Simulation summary

GaAlNP [Pmm2] | GGA-PBEsol | volume 15 Å³/atom